Simulation summary

## tin(IV) sulfide [P3̄m1], 1T polytype, in shear on (0001) along [2-1-10], other stresses relaxed
r2SCAN+rVV10 results
remark: the indices depend on the axes' setting, which may be turned 180° about c from the usual one
true shear stress τ at γ = 1.4%: 0.13 GPa
true shear stress τ at γ = 3.5%: 0.30 GPa
true shear stress τ at γ = 5.2%: 0.39 GPa
true shear stress τ at γ = 6.1%: 0.42 GPa
true shear stress τ at γ = 7%: 0.43 GPa
true shear stress τ at γ = 7.8%: 0.44 GPa

## non-crystalline In–Ga–Zn oxide with [In]:[Ga]:[Zn] = 2:1:1, O atom (bonded to 4 In; 3.47 Å from the defect) at two interstitial H from a split H2 (charge 0; as one H on metal and a hydroxyl; the metals nearest to either H are In at 1.7 Å, Zn at 2.5 Å, Ga at 2.6 Å, In at 2.6 Å and Ga at 3.0 Å)
HSE06 on r2SCAN geometries results
remark: such values missed their lab check; a learned potential made the glass; the structure isn't a minimum in HSE06; the sign means little, as η is near 1
electric quadrupole coupling constant C_Q of the O-17 nucleus: 2.71 MHz